DFT results

* hafnium(III) nitride [Fm-3m], interstitial Ag diffusion: PBEsol on r2SCAN geometries (remark: not checked against measurements) migration energy for three-dimensional diffusion 1.81 eV, solution energy at the highest saddle point, relative to bulk Ag 12.74 eV, E_int − E_min, with E_int for the true interstitial and E_min for the lowest-energy form, on a host site 1.33 eV, activation energy for migration as a true interstitial, with no stop on a host atom's site 0.48 eV
* zinc monoxide, Si_Zn, charge +2, C3v symmetry, local vibrational mode: the 2nd highest of 3, mainly a stretch of O-Si: r2SCAN (remark: its lab check passed, but had no case like this) vibrational frequency in the harmonic approximation 822 cm^-1, harmonic vibrational frequency with silicon-30 substituted for the defect's silicon-28 atom 810 cm^-1, harmonic vibrational frequency with ¹⁸O substituted for ¹⁶O at an O site 1.67 Å from the defect Si atom 808 cm^-1
* a Si dangling bond (backed by two Si and one O) near the interface of La-doped HfO2/SiO2 on Si(001), 0.4 Å into the Si from interface 4, the lower (001) face of Si against SiO2, total charge 0, reaction: Si• + H2 → Si-H + H: HISS (remark: one path at one site in one model; the released atom ends up bonded, not free; the same calculation in HSE06 missed its lab check) activation barrier in the forward direction 1.04 eV, E_a,rev 1.73 eV, reaction energy, ΔE -0.69 eV
* amorphous HfO₂ with a surface OH density of 6.7 nm⁻², C atom (bonded to 3 H and C; one of 3 alike) of intact adsorbed tBuCOOH, surface coverage 0.84 nm⁻²: HSE06 ΔSCF on r2SCAN+rVV10 geometries (remark: not checked against measurements; one small patch, and a learned potential made the glass; at best metastable, as a reacted form is lower) core-level C 1s binding-energy shift (relative to C bonded to 3 H and C in gaseous tBuCOOH) -1.02 eV
* monoclinic Hf₀.₅Zr₀.₅O₂ (P21/c) alloyed with C at 3.12% of the metal sites, zero stress, one Zr₁₆Hf₁₅CO₆₄ special quasirandom structure (SQS): HSE06 tr(ε^S)/3 (static, relative) 17.5, minimum principal value of the static relative permittivity tensor at fixed strain 15.2, second-largest principal static permittivity at constant strain 18.2, highest principal static k value at fixed strain 19.2
* methyl-functionalized amorphous SiO₂ (model of SiOCH) with 2.8 Si-CH₃/nm² and 1.4 OH/nm², reaction O-H* + SiMe2(tBu)(NMe2) → O-SiMe2(tBu)* + HNMe2 (SiMe2(tBu)(NMe2) = (tert-butyl)(dimethylamino)dimethylsilane), surface cell area 1.45 nm², p = 10 Pa: transition-state theory on HSE06-D3(BJ)//r2SCAN+rVV10 (remark: r2SCAN+rVV10 missed its lab check on sticking probabilities; one patch of a glass that a learned potential made; the slab may have a lower form) log10 of the net turnover frequency in s⁻¹ at 150 °C, neglecting competing reactions -2.3, log10 of the net turnover frequency in s⁻¹ at 250 °C, neglecting competing reactions -2.5, log10 of the net turnover frequency in s⁻¹ at 350 °C, neglecting competing reactions -2.7, log10 of the net turnover frequency in s⁻¹ at 450 °C, neglecting competing reactions -2.8
* SiO₂/4H-SiC(11-20) interface, Si atom (bonded to 1 O at 1.67 Å and 3 C at 1.81 to 1.92 Å; 1.8 Å from the defect's centre; 0.8 Å into the 4H-SiC from the interface) at a C dangling bond (backed by three Si) (charge -1; 0.8 Å into the 4H-SiC from the interface) in a stack: PBEsol ΔSCF on HSE06 geometries (remark: atoms' shifts narrowly missed their lab check; one small model of the interface; the frozen core made Si's shifts 12% too large in test molecules) Si 2p core-level shift relative to the mean binding energy inside defect-free 4H-SiC -0.39 eV, Si 2p initial-state shift with respect to the average binding energy in the interior of the 4H-SiC without the defect -0.68 eV, Si 2p final-state shift with respect to the mean line in the interior of pristine 4H-SiC 0.29 eV
* gas-phase ion-pair formation e⁻ + InMe2(SiMe3) → InMe(SiMe3)⁺ + CH3⁻ + e⁻: ωB97M-V//ωB97X-D3(BJ) (remark: not checked against measurements) thermochemical onset at 0 K 7.98 eV
* tungsten hemicarbide [P-31m], neutral Vac_C, energetically preferred site on the C sublattice, atom removed to a reservoir of elemental carbon: PBEsol on rescaled r2SCAN geometries (remark: not checked against measurements) ΔE_f 0.18 eV
* BI3 adsorbed on hydroxylated α-Al2O3(0001), with 15.3 bridging OH per nm², coverage 0.73 per nm², intact: r2SCAN+rVV10 (remark: a bond of the surface opens) shortest interfacial B-O bond, adsorbate B to substrate O 1.33 Å, O-H(surf)···I hydrogen bond length (shortest, H···I) 2.38 Å, largest change in B-I bond length on adsorption 0.343 Å
* indium gallium zinc oxide [P2/m], Vac_Zn–Vac_Zn center, Ga and Zn ordered in rows, charge -1, spin 1/2, about C1 symmetry, nucleus: Ga with 4 O at 1.83 to 1.88 Å, 3.96 Å from the atom with the most spin: r2SCAN on HSE06 geometries nuclear quadrupole coupling constant (NQCC) of gallium-69 -23.1 MHz, atomic spin population (Voronoi partitioning) 0.000 electrons
* single O atom inserted into amorphous Ta₄N, single-cell value, topmost saddle of the optimal percolation path, neighbors Ta (1.99 Å), Ta (2.00 Å), Ta (2.09 Å): r2SCAN (remark: a learned potential made the glass) Bader charge on O -1.30 e, approximate partial molar volume of oxygen (per atom) 9.1 Å³, max. displacement u_max of the host atoms (reached by Ta) 0.59 Å
* dissociation of adsorbed CCHC to adsorbed CHC and C on the Ru(0001) surface with atomic oxygen preadsorbed at a coverage of 3.9 nm⁻², in-plane cell area 1.02 nm²: harmonic transition-state theory on rev-vdW-DF2 (remark: this method missed its lab check on clean surfaces' barriers; the barrier may be too high, as the path starts above the reactants' lowest state) log₁₀ of the forward rate constant k_f (s⁻¹) at 200 °C 0.0, log₁₀ of the forward rate constant k_f (s⁻¹) at 300 °C 2.4, log₁₀ of the forward rate constant k_f (s⁻¹) at 400 °C 4.1, log10 of the backward rate constant in site⁻¹ s⁻¹ at 300 °C and unit coverages 5.5
* GdScO₃ in its perovskite form, Pnma, relaxed to zero stress, pseudocubic a ≤ b ≤ c, monodomain, T = 0 K, strain held fixed: PBEsol smallest principal component of the static permittivity tensor 22.3, principal static dielectric constant ε_2 (ε_1 ≤ ε_2 ≤ ε_3) 26.0, largest principal static dielectric constant 28.4
* Mo (110), bare, reaction SiMe3(OMe) → C4H11OSi* + H* (by C-H scission; SiMe3(OMe) = methoxytrimethylsilane), A = 1.12 nm² per cell: r2SCAN+rVV10 C–H separation at the saddle point for the bond that breaks 1.45 Å, lower bound on the magnitude of the imaginary vibrational frequency at the transition state 1123 cm^-1, ΔE_ZPE of the transition state with respect to the isolated reactants -0.17 eV
* 4H-SiC [P63mc], Mg on Si's site next to interstitial H, 4H polytype, charge 0, C1 but nearly Cs symmetry, atom: the defect's H, with 1 C and 1 Mg as neighbours: r2SCAN (remark: a nearby empty level may soften the modes too much) highest single-atom vibrational wavenumber with all other atoms frozen 3102 cm^-1, Einstein wavenumber along the intermediate principal axis (all other atoms fixed) 1090 cm^-1, lowest principal Einstein frequency of the atom with the rest of the lattice held fixed 654 cm^-1
* Heusler LiNi₂Sn: HSE06 (remark: not checked against measurements; the lattice has imaginary phonons at 295 K in one or more functionals; this method has a lower state, which isn't used) areal ballistic conductance for transport normal to the (001) plane 1.00 ×10¹⁵ S/m², areal ballistic conductance for transport normal to the (110) plane 1.01 ×10¹⁵ S/m², areal ballistic conductance for transport normal to the (111) plane 1.05 ×10¹⁵ S/m², orientation-averaged ballistic conductance per unit area 1.02 ×10¹⁵ S/m²
* reaction Ti(N(CH3)2)2* → Ti(CH3NCH2)(N(CH3)2)* + H* on Si-terminated C54-TiSi2(111): rev-vdW-DF2 (remark: this method puts whole depositions too far uphill) reaction energy with each species adsorbed separately 0.29 eV
* pair of neutral N and Au atoms in vacuum, lowest state found, head-on (180° c.m. scattering), c.m. energies: scalar-relativistic ωB97M-V (remark: not checked against measurements) turning-point distance for a collision energy of 1000 eV 0.475 Å, turning-point distance for a collision energy of 3000 eV 0.3186 Å
* Ir(C2H5)Cl2* fragmentation step giving IrCl2* + C2H5* on an Ir(111) slab: harmonic transition-state theory on optB88-vdW//rev-vdW-DF2 (remark: the same calculation in rev-vdW-DF2 missed its lab check on barriers; only an estimate, as no saddle converged) log₁₀ of the forward rate constant k_f (s⁻¹) at 200 °C 8.7, log₁₀ of the forward rate constant k_f (s⁻¹) at 300 °C 9.4, log₁₀ of the forward rate constant k_f (s⁻¹) at 400 °C 9.8
* rutile cell of 8 TiO₂ formula units in which 2 Al and 1 Mo occupy Ti sites, stress-free orthorhombic cell (Imm2), most stable ordering examined, axes of the rutile prototype with a ≤ b: PBEsol (remark: not checked against measurements; undoped rutile TiO2 comes out much too soft; includes local shifts around the defects) mean Ti polar displacement along the a axis 0.017 Å, average polar displacement of Ti along b 0.017 Å, avg. Ti polar shift ∥ c 0.000 Å
* bare (0001)-oriented cobalt surface, ordered monolayer of the thiol C11H24OS (R-SH → RS* + ½ H2, R = 11-hydroxyundecyl): rev-vdW-DF2 (remark: not checked against measurements; a small difference, which magnifies errors) energy change per molecule added on taking the packing density from 3.81 to 4.76 per nm² (negative if energy is released) -2.7 eV, energy change per molecule added on taking the packing density from 4.76 to 5.44 per nm² (negative if energy is released) -2.9 eV
* reaction Al(CH3CH(CH2)CH3)(iPr-amd)* → Al(iPr-amd)* + CH3CH(CH2)CH3* on Al-terminated θ-CuAl2(001), iPr-amd: N,N'-diisopropylacetamidinate: rev-vdW-DF2 (remark: the saddle has no imaginary mode on a rigid slab) transition-state Al–C bond length for the bond being broken 2.38 Å, net adsorbate charge at the transition state from Bader analysis -1.71 e, ZPE correction to the forward barrier -0.05 eV
* elemental silicon, Cᵢ–Oᵢ center, Cs geometry, charge q = 0: RPBE at r2SCAN's lattice average distance between the defect C and its 3 neighbouring Si atoms in a supercell of 64 lattice sites sampled at a single k-point 1.783 Å, average distance between the defect O and its 2 neighbouring Si atoms in a supercell of 64 lattice sites sampled at a single k-point 1.776 Å
* the gas-phase dissociation CuCp(py) → CuCp + pyridine, py: pyridine: PBE0-D3(BJ)//ωB97X-D3(BJ) (remark: not checked against measurements) D_0 1.64 eV
* an SnS-type monolayer of SnSe, at +4% biaxial strain, in a form with no polar shift, on the polar form's lattice: PBEsol (remark: not checked against measurements) total energy with respect to the polar structure 29.38 meV per 4-atom cell
* O vacancy occupied by a single H atom in amorphous In-Ga-Zn-O (In:Ga:Zn = 10:1:1): DD-PBE0 (remark: a learned potential made the glass; not checked against measurements) standard deviation over sites of the reaction energy per H for filling the vacancy from H₂ gas, charge state 0 empty and +1 filled, Fermi level at the CBM 0.35 eV, standard deviation over sites of the reaction energy per H for filling the vacancy from H₂ gas, charge state +2 empty and +1 filled, Fermi level at the CBM 0.35 eV
* Cu (110), bare, full inhibitor layer of butanethiol (bound by BuSH → C4H9S* + ½ H2), surface cell area 1.08 nm², 5.6 molecules nm⁻²: optB88-vdW//r2SCAN+rVV10 (remark: r2SCAN+rVV10 missed its lab check on layers' densities and losses) mean ΔE_r per molecule -1.71 eV, energy change on re-adsorption of the most loosely bound inhibitor molecule -1.84 eV
* gas-phase abstraction Ir(MeCp)(cod) + CH3 → Ir(cyclo[C(CH2)CHCHCHCH])(cod) + CH4, cod: 1,5-cyclooctadiene: transition-state theory with Eckart tunneling on PBE0-D3(BJ)//ωB97X-D3(BJ) (remark: not checked against measurements) decadic logarithm of the reaction rate constant in cm³ per molecule per second at 100 °C in the high-pressure limit -17.1, decadic logarithm of the reaction rate constant in cm³ per molecule per second at 200 °C in the high-pressure limit -16.5, decadic logarithm of the reaction rate constant in cm³ per molecule per second at 300 °C in the high-pressure limit -16.1, decadic logarithm of the reaction rate constant in cm³ per molecule per second at 400 °C in the high-pressure limit -15.7
* interstitial oxygen in amorphous indium zinc oxide (In:Zn = 2:1), at a site where it rests at charge 0 as a peroxide ion, with O bonded to Zn at 2.02 Å, In at 2.31 Å, and O bonded to In at 2.12 Å, Zn at 2.15 Å, Zn at 2.16 Å: r2SCAN (remark: a learned potential made the glass; not checked against measurements, and a related check on crystals missed; one site in one model) (0/-2) charge transition level above the VBM 0.42 eV
* gas-phase dissociative ionization e⁻ + WO(OMe) → WO⁺ + OCH3 + 2 e⁻: PBE0-D3(BJ)//ωB97X-D3(BJ) (remark: not checked against measurements) thermochemical onset at 0 K 12.24 eV
* a-In–Ga–Zn–O with cation ratio In:Ga:Zn = 1:1:2, O atom (bonded to 1 In, 1 Ga and 1 Zn; to 1 In, 1 Ga and 2 Zn without the defect; 2.39 Å from the defect) at an O vacancy (charge 0; the missing O was bonded to 1 In, 1 Ga and 2 Zn; nearest metals Zn at 1.6 Å, In at 1.9 Å, Zn at 2.3 Å, Ga at 2.5 Å and Zn at 3.2 Å): r2SCAN (remark: not checked against measurements; a learned potential made the glass; it may ionize in a larger cell; includes a lasting rearrangement of the glass; with the core hole its sign may differ) O 1s binding energy shift without final-state effects, relative to the O average in the defect-free film -0.38 eV, ΔE_B(O 1s, initial state) with respect to the same site in the defect-free cell 0.19 eV